Simulation summary

Q: What does r2SCAN give for Ca4Sc3N5 (P-3m1)?
A: The crystal density is 3.04 g/cm3, the signed distance to the hull of all other phases (positive above) is 88 meV per atom, the E_coh is 5.15 eV atom⁻¹ and the electronic DOS g(E_F) is 0.11 per eV per atom.

Task: estimate the r2SCAN result for Ga3ZnCdAs3S2 (Pmn2_1).
Answer: crystal density 4.97 g/cm3, signed distance to the hull of all other phases (positive above) 17 meV per atom and E_coh 3.17 eV atom⁻¹

Experiment gives AgInS2 (I-42d) a density of 5 g/cm³ (chalcopyrite, low-temperature form).
Task: estimate the r2SCAN+rVV10 result for chalcopyrite silver indium disulfide.
Answer: crystal density 4.91 g/cm3, signed distance to the hull of all other phases (positive above) -10 meV per atom and E_coh 3.55 eV atom⁻¹

Q: What does LDA give for Rh3LaSiB (P-6m2)?
A: The crystal density is 9.21 g/cm3, the signed distance to the hull of all other phases (positive above) is 69 meV per atom and the electronic DOS g(E_F) is 0.23 per eV per atom.